Task: estimate the BLYP result for the Ta₂O₅(010) surface [Cmmm, no. 65] (6.5 Å thick).
Answer: IP 5.13 eV

Task: estimate the LDA result for a sheet of SnSb2Te4 [R-3m] (2 layers).
Answer: IP 4.80 eV

Task: estimate the PBE0@PBE result for the (100) surface of HfZrO4 [Pmmn] (7.1 Å film).
Answer: IP 7.26 eV

Q: What does PBE give for the (11-20) surface of MgBeO2 [P3m1] (7.5 Å film)?
A: The IP is 5.30 eV.

Task: estimate the PBEsol result for the hexagonal ZnSe(101̄0) surface (3.5 Å thick).
Answer: IP 5.82 eV
Experiment gives ZnSe (F-43m) an ionisation energy of 6.82 eV (vacuum-cleaved surface).

Task: estimate the PBE+D3 result for the Al₂AsBi(112̄0) surface [P3m1, no. 156] (6.4 Å thick).
Answer: IP 4.67 eV

Q: What does r²SCAN give for the MgScAlO₄(112̄0) surface [R3m, no. 160] (8.2 Å thick)?
A: The IP is 5.88 eV.

Task: estimate the PBE result for a neutral Te vacancy (site 1 of 4) in a sheet of Sb4AsTe4Br (20-atom cell) (remark: doubtful).
Answer: IP 5.31 eV

Q: What does PW91 give for a neutral Ge vacancy (5-fold site) in a sheet of Ge2PBr (under +2% of biaxial strain in its plane, 32-atom cell) (remark: doubtful)?
A: The IP is 5.44 eV.

Q: What does r2SCAN+rVV10 give for a free-standing 2D crystal of HfZr₃Se₈ [P3̄m1, no. 164] (1L)?
A: The IP is 5.87 eV.

Q: What does PBEsol give for the (11-20) surface of Pb2SSe [R-3m] (4.3 Å film)?
A: The IP is 4.72 eV.

Q: What does HSE06@PBE give for a film, in (110) orientation, of BP (approx. thickness 10 Å, As instead of the outermost P)?
A: The IP is 5.60 eV.